Computed values

## rhombohedral SnInSe (R-3m)
r²SCAN+D3(BJ) results
density: 5.459 g/cm³
mean distance to the nearest neighbour: 2.714 Å
lattice constant a: 4.296 Å
lattice constant c: 35.68 Å
mean distance from the Se site to its 3 nearest neighbours: 2.707 Å

## rhombohedral Zn3Pb4Se7 (R3m)
PBEsol results
density: 7.883 g/cm³
mean distance to the nearest neighbour: 2.825 Å
lattice constant a: 4.031 Å
lattice constant c: 70.84 Å
mean distance from the Se site to its 6 nearest neighbours: 2.882 Å

## trigonal CrLiCs2H6 (P-3m1), opposite spins on successive (10-10) layers
r2SCAN results
density: 3.245 g/cm³
mean distance to the nearest neighbour: 2.055 Å

## Ag3Cu2NiIn2 (R3m)
r2SCAN results
density: 9.598 g/cm³
mean distance to the nearest neighbour: 2.629 Å
lattice constant a: 4.472 Å
lattice constant c: 22.15 Å
mean distance from the In site to its first shell of neighbours: 2.891 Å

## tetragonal Sn4PbSe5 (I4/m)
PBEsol results
density: 6.671 g/cm³
mean distance to the nearest neighbour: 2.965 Å
lattice constant a: 9.468 Å
lattice constant c: 5.980 Å
mean distance from the Se site to its 6 nearest neighbours: 2.993 Å

## orthorhombic WMoNb2S8 (Pmm2)
r²SCAN+D3(BJ) results
density: 5.341 g/cm³
mean distance to the nearest neighbour: 2.418 Å
lattice constant a: 3.258 Å
lattice constant b: 12.19 Å
lattice constant c: 5.655 Å
mean distance from the Nb site to its 6 nearest neighbours: 2.453 Å

## trigonal NbTa5C3 (P31m)
r2SCAN results
density: 13.77 g/cm³
mean distance to the nearest neighbour: 2.186 Å
lattice constant a: 5.394 Å
lattice constant c: 4.948 Å
mean distance from the Ta site to its 3 nearest neighbours: 2.189 Å

## triclinic HgAgAu5Pd2 (P-1), P-1 atomic arrangement with 0% mixed pairs
r2SCAN results
density: 16.07 g/cm³
mean distance to the nearest neighbour: 2.840 Å
lattice constant a: 5.028 Å
lattice constant b: 7.645 Å
lattice constant c: 8.749 Å

## trigonal ReLi4Cs2O6 (P-3m1)
HSE06 results
density: 5.575 g/cm³
mean distance to the nearest neighbour: 2.128 Å
lattice constant a: 5.956 Å
lattice constant c: 5.582 Å
mean distance from the Re site to its 6 nearest neighbours: 1.917 Å

## rhombohedral Al3In4As4P3 (R3m)
r2SCAN results
density: 4.452 g/cm³
mean distance to the nearest neighbour: 2.496 Å
lattice constant a: 4.122 Å
lattice constant c: 70.94 Å
mean distance from the P site to its 4 nearest neighbours: 2.511 Å

## tetragonal CuFe2Zr3 (P4/mmm)
PBEsol results
density: 7.860 g/cm³
mean distance to the nearest neighbour: 2.724 Å
lattice constant a: 3.126 Å
lattice constant c: 9.706 Å
mean distance from the Zr site to its first shell of neighbours: 2.886 Å

## triclinic Cu4Mg4CdCa (P-1)
PBEsol results
density: 4.465 g/cm³
mean distance to the nearest neighbour: 2.600 Å
lattice constant a: 5.873 Å
lattice constant b: 6.126 Å
lattice constant c: 6.306 Å
mean distance from the Cd site to its 6 nearest neighbours: 2.784 Å

## rhombohedral InLa2Te (R-3m)
r2SCAN results
density: 6.166 g/cm³
mean distance to the nearest neighbour: 3.275 Å
lattice constant a: 4.445 Å
lattice constant c: 24.57 Å
shortest distance from In to another atom: 3.298 Å

## tetragonal Pd3Y2Zn (P4/mmm)
r2SCAN results
density: 8.208 g/cm³
mean distance to the nearest neighbour: 2.851 Å
mean distance from the Zn site to its 8 nearest neighbours: 2.776 Å

## cubic CoCuV6 (Pm-3)
r2SCAN results
density: 7.076 g/cm³
mean distance to the nearest neighbour: 2.369 Å
lattice constant a: 4.649 Å
mean distance from the Cu site to its 12 nearest neighbours: 2.606 Å

## tetragonal ordered Cs1.5Rb0.5O (P-4m2)
HSE06 results
density: 4.792 g/cm³
mean distance to the nearest neighbour: 3.068 Å
lattice constant a: 5.020 Å
lattice constant c: 7.100 Å
mean distance from the O site to its 8 nearest neighbours: 3.074 Å

## orthorhombic ordered CdS0.5Se0.5 (Cccm)
HSE06 results
density: 6.438 g/cm³
mean distance to the nearest neighbour: 2.747 Å
lattice constant a: 7.885 Å
lattice constant b: 11.14 Å
lattice constant c: 7.890 Å

## orthorhombic AlIn3N2As2 (Pmm2)
r2SCAN results
density: 5.781 g/cm³
mean distance to the nearest neighbour: 2.218 Å
lattice constant a: 3.709 Å
lattice constant b: 7.817 Å
lattice constant c: 5.442 Å
mean distance from the As site to its 4 nearest neighbours: 2.526 Å

## UCo5Si3 (P4/mmm)
PBEsol results
density: 9.176 g/cm³
mean distance to the nearest neighbour: 2.368 Å
lattice constant a: 3.846 Å
lattice constant c: 7.548 Å
mean distance from the Co site to its first shell of neighbours: 2.399 Å

## cubic Pb2HfMgO6 (F-43m)
HSE06 results
density: 8.444 g/cm³
mean distance to the nearest neighbour: 2.213 Å
lattice constant a: 8.248 Å
mean distance from the Mg site to its 12 nearest neighbours: 2.916 Å

## tetragonal NiBa2O3F (P4/nmm)
r2SCAN results
density: 6.216 g/cm³
mean distance to the nearest neighbour: 2.280 Å
lattice constant a: 3.884 Å
lattice constant c: 14.18 Å
mean distance from the Ba site to its 9 nearest neighbours: 2.768 Å

## monoclinic Fe10WCr (Cm)
PBEsol results
density: 10.49 g/cm³
mean distance to the nearest neighbour: 2.393 Å
lattice constant a: 4.955 Å
lattice constant b: 7.864 Å
lattice constant c: 6.570 Å
β of the conventional cell: 100.9 °

## orthorhombic PdAg2F3Br (Amm2)
PBEsol results
density: 6.323 g/cm³
mean distance to the nearest neighbour: 2.181 Å
lattice constant a: 3.551 Å
lattice constant b: 7.020 Å
lattice constant c: 9.672 Å
mean distance from the Ag site to its 6 nearest neighbours: 2.592 Å

## rhombohedral BeCd7SeTe7 (R3m)
r2SCAN results
density: 5.582 g/cm³
mean distance to the nearest neighbour: 2.730 Å
lattice constant a: 4.520 Å
lattice constant c: 89.19 Å
mean distance from the Be site to its 4 nearest neighbours: 2.627 Å